{"compound": "reaction HCl* → Cl* + H* on Al/Cu-terminated η2-CuAl(001) (axes b < c < a)", "method": "rev-vdW-DF2", "stretched Cl-H bond length in the TS geometry (bond breaking) [Å]": 1.47, "magnitude of the imaginary frequency at the transition state in the rigid-slab approximation [cm^-1]": 134, "net Bader charge of the adsorbate at the transition state [e]": -0.33, "ZPE(TS) − ZPE(reactant state) [eV]": -0.06}
{"compound": "thermal ALD of Mo on Mo(111) from Mo(C6H6)2, then NH3", "system": "doses: 10 Pa for 2 s then 100 Pa for 10 s, with 5 s purges", "method": "a mean-field microkinetic model on r²SCAN+rVV10//rev-vdW-DF2 (worse than guessing on published processes)", "remark": "this model missed its lab check; the model has no sink for the precursor's carbon, so any that stays limits growth; saturation is unsure, as dense layers rebuild the surface; no growth of Mo, with solid MoC favoured; that may be false, as this functional puts deposition too far uphill", "net growth per cycle (GPC) of Mo at 100 °C [atoms/nm²]": 0.00, "net growth per cycle (GPC) of Mo at 400 °C [atoms/nm²]": 0.00}
{"compound": "wurtzite beryllium oxide", "space_group": "P63mc, #186", "system": "point defect B_Be, net magnetization 0 μB (q = -1), 1 μB (q = -2)", "method": "HISS", "remark": "it has rearranged away from the named sites; one charge is never the lowest (negative U)", "configuration coordinate displacement ΔQ for the -1/-2 transition [amu^½ Å]": 3.96, "largest atomic displacement between the -1 and -2 charge states [Å]": 0.60}
{"compound": "reaction MoH2Cp2* → MoHCp2* + H* on Si-terminated tetragonal MoSi2(112) precovered with 7.3 H per nm²", "system": "slab area 1.65 × 10⁻¹⁴ cm² per cell", "method": "harmonic transition-state theory on RPBE//rev-vdW-DF2", "remark": "the surface itself rearranges; may be too fast, as any rise to the separated fragments isn't counted", "base-10 logarithm of the forward reaction rate constant in s⁻¹ at 200 °C": 5.9, "base-10 logarithm of the forward reaction rate constant in s⁻¹ at 300 °C": 7.1, "base-10 logarithm of the forward reaction rate constant in s⁻¹ at 400 °C": 7.9}
{"compound": "O interstitial near the amorphous ZrO2/amorphous Al2O3 interface", "system": "in a-ZrO2, 5.3 Å from interface 1, bonded to 3 Zr when q = +2 and to 3 Zr when q = -2, E_F − E_VBM(a-ZrO2) = 0, O2 molecular reference", "method": "r2SCAN meta-GGA", "remark": "one site in one model; not checked against measurements", "formation energy, charge state 0 [eV]": 0.18}
{"compound": "α-quartz SiO2(10-10) at 7.6 vicinal silanol groups/nm²", "system": "etch step (*O)3Si(OH) + H2O(g) + H2O(g) → (*O)2Si(OH)2 + *OH + H2O(g) (H2O breaking the Si-O back bond, with a second H2O as the proton's relay), simulation box with 1.31 nm² in-plane area", "method": "HSE06-D3(BJ)//r²SCAN+rVV10 with a CCSD(T) cluster correction", "remark": "not checked against measurements; a better way to the gas may need less", "desorption energy of the gas-phase product [eV]": 0.72}
{"compound": "Ta2O5 (amorphous, 4.7 surface OH per nm²)", "system": "C atom (in C4H10AlO; bonded to 3 H and Al) of the adsorbed product of the step O-H* + AlMe2(OiPr) → O-AlMe(OiPr)* + CH4, adsorbed at an areal density of 0.79/nm²", "method": "r²SCAN+rVV10", "remark": "one small patch, and a learned potential made the glass; the surface is metastable, as it has a lower form; the product may have lower forms", "minimum C–H bond length [Å]": 1.09, "distance from C to its farthest bonded H neighbor [Å]": 1.10, "length of the C–Al bond [Å]": 1.94, "height h above the top non-H atom of the adsorbate-free slab [Å]": 0.3}
{"compound": "the aqueous oxidation of the Si-Si bond of SiF3-Si(SiH3)2GeH3 (a cluster model of SiGe) by HO2⁻", "system": "3 further explicit waters, etchant at 1 mol/L, multistep oxidation", "method": "r²SCAN-D4/SMD//B3LYP-D4", "remark": "this method missed its lab check", "free energy of the pre-reaction complex with respect to the isolated reactants at 25 °C [kJ/mol]": 16.9, "free energy of the adduct intermediate relative to the isolated reactants at 25 °C [kJ/mol]": -59.8, "Gibbs free energy of TS2 (Si–O formation, Si–Si and O–O cleavage, H transfer) relative to the separated reactants at 25 °C [kJ/mol]": -65.3, "G(product complex) − G(separated reactants) at 25 °C [kJ/mol]": -561.8}